First-principles data

compound & symmetry & theory & result \\
\hline
RbVO3 & Pbcm & DFT-r2SCAN & mean Bader basin volume (Rb) 25.1 Å³; mean Bader basin volume (V) 7.7 Å³; mean Bader basin volume (O) 17.7 Å³ \\
La2Rh3Ga5 & Ibam & DFT-r2SCAN & mean Bader basin volume (La) 21.3 Å³; mean Bader basin volume (Rh) 21.2 Å³; mean Bader basin volume (Ga) 16.6 Å³ \\
LaBiOSe$_2$ & P4/nmm, No. 129 & r2SCAN+rVV10 & mean Bader basin volume (La) 19.9 Å³; mean Bader basin volume (Bi) 24.5 Å³; mean Bader basin volume (O) 13.1 Å³; mean Bader basin volume (Se) 33.4 Å³ \\
La$_5$Cu$_4$As$_4$O$_4$Cl$_2$ & I4/mmm, No. 139 & DFT-r2SCAN & mean Bader basin volume (La) 19.7 Å³; mean Bader basin volume (Cu) 13.8 Å³; mean Bader basin volume (As) 23.4 Å³; mean Bader basin volume (O) 13.1 Å³; mean Bader basin volume (Cl) 26.9 Å³ \\
TmCd$_3$ & Cmcm, No. 63 & DFT-r2SCAN & mean Bader basin volume (Tm) 17.8 Å³; mean Bader basin volume (Cd) 24.3 Å³ \\
Na2Zn3F8 & C2/m & DFT-r2SCAN & mean Bader basin volume (Na) 8.7 Å³; mean Bader basin volume (Zn) 8.7 Å³; mean Bader basin volume (F) 15.3 Å³ \\
CaHgP$_2$O$_7$ & P-1, No. 2 & DFT-r2SCAN & mean Bader basin volume (Ca) 12.1 Å³; mean Bader basin volume (Hg) 17.6 Å³; mean Bader basin volume (P) 2.8 Å³; mean Bader basin volume (O) 14.3 Å³ \\
BaMg$_6$Sn$_4$ & P-6m2, No. 187 & DFT-r2SCAN & mean Bader basin volume (Ba) 30.0 Å³; mean Bader basin volume (Mg) 8.6 Å³; mean Bader basin volume (Sn) 51.8 Å³ \\
Ag2HgSnTe2S2 & Fmm2 & r2SCAN+rVV10 & mean Bader basin volume (Ag) 23.5 Å³; mean Bader basin volume (Hg) 27.6 Å³; mean Bader basin volume (Sn) 22.4 Å³; mean Bader basin volume (Te) 38.3 Å³; mean Bader basin volume (S) 27.4 Å³ \\
Sc$_3$Ni$_7$Zn$_2$ & R-3m, No. 166 & DFT-r2SCAN & mean Bader basin volume (Sc) 11.0 Å³; mean Bader basin volume (Ni) 14.5 Å³; mean Bader basin volume (Zn) 13.2 Å³ \\
Mg$_4$IrCu$_2$ & R-3m, No. 166 & DFT-r2SCAN & mean Bader basin volume (Mg) 6.7 Å³; mean Bader basin volume (Ir) 31.9 Å³; mean Bader basin volume (Cu) 29.5 Å³ \\
LaYCo6 & R3m & DFT-r2SCAN & mean Bader basin volume (La) 19.9 Å³; mean Bader basin volume (Y) 14.7 Å³; mean Bader basin volume (Co) 14.6 Å³ \\
AuSb$_2$As & R-3m, No. 166 & DFT-r2SCAN & mean Bader basin volume (Au) 24.1 Å³; mean Bader basin volume (Sb) 23.5 Å³; mean Bader basin volume (As) 23.3 Å³ \\
Fr2LiAsO4 & Cmc21 & DFT-r2SCAN & mean Bader basin volume (Fr) 38.1 Å³; mean Bader basin volume (Li) 3.2 Å³; mean Bader basin volume (As) 7.9 Å³; mean Bader basin volume (O) 17.9 Å³ \\
Hf$_3$WAl$_8$ & R3m, No. 160 & DFT-r2SCAN & mean Bader basin volume (Hf) 16.6 Å³; mean Bader basin volume (W) 24.2 Å³; mean Bader basin volume (Al) 15.4 Å³ \\
Eu(NH$_3$)$_2$(BH$_4$)$_2$ & Pbcn, No. 60 & r2SCAN+rVV10 & mean Bader basin volume (N) 17.5 Å³; mean Bader basin volume (H) 7.5 Å³; mean Bader basin volume (Eu) 19.0 Å³; mean Bader basin volume (B) 3.6 Å³ \\
HgBeSe$_2$ & I-42d, No. 122 & DFT-r2SCAN & mean Bader basin volume (Hg) 25.3 Å³; mean Bader basin volume (Be) 2.4 Å³; mean Bader basin volume (Se) 30.9 Å³ \\
CuRhO2 & P63/mmc & DFT-r2SCAN & mean Bader basin volume (Cu) 15.1 Å³; mean Bader basin volume (Rh) 11.8 Å³; mean Bader basin volume (O) 9.9 Å³ \\
Rb$_2$TlCd$_2$F$_7$ & I4/mmm, No. 139 & DFT-r2SCAN & mean Bader basin volume (Rb) 26.4 Å³; mean Bader basin volume (Tl) 28.3 Å³; mean Bader basin volume (Cd) 13.5 Å³; mean Bader basin volume (F) 15.7 Å³ \\
ScTi$_2$Ni$_9$ & P4/mmm, No. 123 & DFT-r2SCAN & mean Bader basin volume (Sc) 9.2 Å³; mean Bader basin volume (Ti) 8.8 Å³; mean Bader basin volume (Ni) 12.6 Å³ \\
K2NpI2Cl4 & I4/mmm & r2SCAN+U & mean Bader basin volume (K) 25.8 Å³; mean Bader basin volume (Np) 18.9 Å³; mean Bader basin volume (I) 52.6 Å³; mean Bader basin volume (Cl) 36.6 Å³ \\
C4H9N3O6 & P1 & r2SCAN+rVV10 & mean Bader basin volume (C) 6.3 Å³; mean Bader basin volume (H) 3.5 Å³; mean Bader basin volume (O) 16.6 Å³; mean Bader basin volume (N) 11.9 Å³ \\
Sr$_{12}$MgAg$_5$ & Immm, No. 71 & DFT-r2SCAN & mean Bader basin volume (Sr) 32.0 Å³; mean Bader basin volume (Mg) 77.6 Å³; mean Bader basin volume (Ag) 49.4 Å³ \\
Ti2AgN & Cmcm & DFT-r2SCAN & mean Bader basin volume (Ti) 10.4 Å³; mean Bader basin volume (Ag) 21.4 Å³; mean Bader basin volume (N) 11.4 Å³ \\